Simulation summary

We ran HSE06 (partly with r²SCAN force constants) + T-matrix and Boltzmann transport on Au in an interstitial position (Auᵢ) in zinc blende GeSi (ordered model, charge +1, no free-carrier scattering, 1e20 defects/cm³, 300 K, relaxation-time approximation) (remark: the same calculation in r2SCAN missed its lab check on dopants that give free carriers; may not be converged in the phonon mesh; the real, disordered material conducts heat much less well; rough, as an atom is too loosely held to be harmonic) and found that its frequency below which phonons carry 50% of the heat is 1.6 THz and its phonon mean free path at 50% cumulative thermal conductivity is 140 nm.
We ran PBEsol (partly with r²SCAN force constants) + T-matrix and Boltzmann transport on Cr on Al's site in wurtzite AlN (P63mc) (neutral, 3 unpaired electrons, 1e20 defects/cm³, 300 K, relaxation-time approximation) (remark: the same calculation in r2SCAN missed its lab check; leaves out scattering by the defect's spin or reorientation; from a small supercell, whose images affect the defect strongly; the force constants are rough; sensitive to a small gap between the defect's levels) and found that its frequency below which phonons carry 50% of the heat is 6.3 THz and its phonon mean free path at 50% cumulative thermal conductivity is 66 nm.